First-principles data

- Ca2AgZn4Si3 in P-4m2: r²SCAN bulk modulus B 77 GPa
- hexagonal Mg$_2$Ni$_3$Ga in P6$_3$/mmc: r²SCAN (remark: metallic, and in good metals electrons carry most of the heat) bulk modulus divided by modulus of rigidity 1.91, longitudinal acoustic velocity 5.94 km/s, transverse acoustic velocity 3.30 km/s, mean sound velocity v$_m$ 3.67 km/s, Debye characteristic temperature 460 K, minimum lattice thermal conductivity κ$_{min}$ 1.2 W/(m·K)
- C26H32CaN2O14P2 in P-1: r²SCAN+rVV10 shifted to the HSE06 gap photon energy at which the direct absorption coefficient reaches 1 μm⁻¹ 4.07 eV, calculated onset energy in excess of the band gap E$_g$ 0.49 eV, photon energy at which the direct absorption coefficient reaches 10 μm⁻¹ 4.30 eV, direct optical absorption coefficient α at λ = 589 nm 0.00 per μm, ideal solar conversion efficiency of a 0.5 micron thick PV cell without phonon-assisted absorption 0.3 %
- monoclinic K$_2$Sn$_3$I$_8$ in C2/m: r²SCAN+rVV10 mean Bader charge on potassium atoms 0.84 e, mean Bader charge on tin atoms 0.99 e, mean Bader charge on iodine atoms -0.58 e